Calculated properties

HgZnTe2 (Cm)
functional: B3LYP
theoretical bandgap energy: 0.84 eV

trigonal In$_4$NP$_3$ (P3m1)
functional: r2SCAN+SOC
theoretical bandgap energy: 0.00 eV

monoclinic Ta$_2$CrMn$_2$Re (C2/m)
functional: r²SCAN
remark: doubtful
theoretical density: 13.57 g/cm^3
average distance from each atom to its closest neighbor: 2.588 Å
length of lattice vector a: 8.429 Å
lattice parameter b: 5.013 Å
unit-cell edge length c: 4.914 Å
conventional unit cell angle β: 123.2 deg

tetragonal Ag$_2$ZnPbTe$_4$ (I$\bar{4}$2m)
functional: MACE-MPA-0 (machine-learned potential)
remark: without LO-TO splitting
highest Γ-point phonon frequency: 168 cm-1

tetragonal LaCu$_2$AsP (I4mm)
functional: MS1
volume per atom: 17.6 Å3/atom

tetragonal Th$_4$N$_4$BrF$_3$ (I4mm)
functional: GGA-PBEsol
lowest zone-centre optic mode frequency (negative when imaginary): -100.3 cm-1
average high-frequency dielectric constant: 5.662
orientationally averaged refractive index in the long-wavelength limit: 2.380
birefringence Δn (n$_e$ − n$_o$): -0.258

hexagonal YAu (P6$_3$/mmc)
functional: HSE
average DOS within approximately ±0.2 eV of the Fermi level: 0.570 states/eV per atom

cubic IrBiS (P2$_1$3)
functional: HSE
frequency of the highest optical mode at Γ in the computed cell: 343.5 cm-1